DFT results

r2SCAN meta-GGA run on Ag2RuV in #129 finished: lattice parameter a = 2.945 Å, lattice constant c = 14.25 Å
r2SCAN meta-GGA run on V2Ir3Pt3 in P-6m2, Fe substituting for V (site 2 of 2), 1 in 6 finished: lattice parameter a = 5.478 Å, lattice constant c = 4.386 Å, average nearest-neighbor distance at the 12-coordinate dopant site = 2.731 Å, atomic volume change ΔΩ/Ω0 = 0.177 %
r2SCAN meta-GGA run on CdHgSTe in #160, N_S, 1 in 7 finished: lattice parameter a = 4.344 Å, lattice constant c = 21.68 Å, average nearest-neighbor distance at the 4-coordinate dopant site = 2.205 Å, atomic volume change ΔΩ/Ω0 = -3.322 %
HSE06 hybrid DFT run on Al2Ge2O7 in P21/m, Si substituting for Ge (site 1 of 2), 1 in 8 finished: lattice parameter a = 4.826 Å, b-axis lattice constant = 6.887 Å, lattice constant c = 7.571 Å, average nearest-neighbor distance at the 4-coordinate dopant site = 1.651 Å, atomic volume change ΔΩ/Ω0 = -0.918 %
r2SCAN meta-GGA run on 4H-SiC in #186, Ag_Si (site 1 of 2), 1 in 16 finished: lattice parameter a = 3.096 Å, lattice constant c = 10.21 Å, average nearest-neighbor distance at the 4-coordinate dopant site = 2.136 Å, atomic volume change ΔΩ/Ω0 = 2.604 %
r2SCAN meta-GGA run on Al3InP3As in #1, Ga_Al (site 2 of 3), 1 in 12 finished: lattice parameter a = 3.978 Å, b-axis lattice constant = 6.893 Å, lattice constant c = 6.899 Å, average nearest-neighbor distance at the 4-coordinate dopant site = 2.417 Å, atomic volume change ΔΩ/Ω0 = -0.039 %
r2SCAN meta-GGA run on Ir5Ta3 in #65, Ni_Ir (site 1 of 3), 1 in 20 finished: lattice parameter a = 7.674 Å, b-axis lattice constant = 8.069 Å, lattice constant c = 3.972 Å, average nearest-neighbor distance at the 12-coordinate dopant site = 2.750 Å, atomic volume change ΔΩ/Ω0 = -0.449 %
r2SCAN meta-GGA run on Co3Si in #194, Cr_Co, 1 in 18 (remark: doubtful: the cells may be in different spin or electronic states, so their differences needn't come from the stated change) finished: lattice parameter a = 4.935 Å, lattice constant c = 4.065 Å, average nearest-neighbor distance at the 12-coordinate dopant site = 2.498 Å, atomic volume change ΔΩ/Ω0 = 5.518 %
r2SCAN meta-GGA run on Ga2Mo2C in #194, Zn_Mo, 1 in 16 finished: lattice parameter a = 3.040 Å, lattice constant c = 18.02 Å, average nearest-neighbor distance at the 3-coordinate dopant site = 2.340 Å, atomic volume change ΔΩ/Ω0 = 0.041 %
r2SCAN meta-GGA run on Cu2Au4Ni in #139, Cd_Au, 6.25% Cd finished: lattice parameter a = 5.655 Å, lattice constant c = 6.932 Å, average nearest-neighbor distance at the 10-coordinate dopant site = 2.742 Å, atomic volume change ΔΩ/Ω0 = 0.371 %
DFT (PBEsol) run on In3S4 in I41/amd, Zr substituting for In (6-fold site), 1 in 12 finished: lattice parameter a = 7.747 Å, lattice constant c = 11.05 Å, average nearest-neighbor distance at the 6-coordinate dopant site = 2.574 Å, atomic volume change ΔΩ/Ω0 = 0.050 %
r2SCAN meta-GGA run on Al11PdLa in #2 finished: lattice parameter a = 5.227 Å, b-axis lattice constant = 6.886 Å, lattice constant c = 7.213 Å